Calculated properties

r²SCAN+rVV10 shifted to the HSE06 gap gives monoclinic InHgTlF₂ [No. 11] a calculated onset–gap separation (E_onset − E_gap) of 0.68 eV, a direct optical absorption onset E_onset at 10 μm⁻¹ of 1.76 eV, a direct contribution to the absorption coefficient at 589 nm of 18 per μm and a η_max of an ideal 0.5 μm thick solar cell (direct transitions only) of 0.6 %.
r2SCAN predicts that Ca3GaGe3 [Imm2] has a cell volume per atom of 23.8 Å^3/atom.
r2SCAN predicts that rhombohedral Co₉Mg₂Y [No. 166] has an average Bader volume per Y atom of 14.0 Å³, an average Bader volume per Mg atom of 5.7 Å³ and an average Bader volume per Co atom of 15.2 Å³.
r2SCAN gives orthorhombic Co₆Ge₂B [No. 38] a product of resistivity and electron mean free path along the least favourable axis of 74.3 ×10⁻¹⁶ Ω m².
r2SCAN gives monoclinic GaBeNaCl₄ [No. 11] a cell volume per atom of 23.7 Å^3/atom.
r²SCAN shifted to the HSE06 gap gives monoclinic AgRb₂F₆ [No. 12] a calculated onset–gap separation (E_onset − E_gap) of 0.33 eV, a direct optical absorption onset E_onset at 10 μm⁻¹ of 2.69 eV, a direct contribution to the absorption coefficient at 589 nm of 0.00 per μm and a η_max of an ideal 0.5 μm thick solar cell (direct transitions only) of 7.4 %.
r2SCAN predicts that oP32-Ge has an average QTAIM charge of Ge of 0.00 e.
r²SCAN+U predicts that tetragonal Mn₂Sr₃O₆ [No. 139] has a heat of formation of -2.68 eV atom⁻¹.
r²SCAN+rVV10 gives orthorhombic ordered BaSe₀.₅S₀.₅ [No. 59] a CBM effective mass of 0.43 m_e.
r2SCAN predicts that PtAg15 [P-6m2] has a partial DOS of Pt 5d states at E_F per eV and Pt atom of 0.32 and a partial DOS of Ag 4d states at E_F per eV and Ag atom of 0.042.
r2SCAN predicts that orthorhombic AlIr₂La₂ [No. 71] has a mean ε2 over 800–2500 nm (interband only, no Drude term) of 33.
r2SCAN predicts that 193Ir Mössbauer spectroscopy of monoclinic Ir₃Rh₂Co₂ [No. 12] has a mean isomer shift δ with respect to metallic iridium of 0.68 mm/s.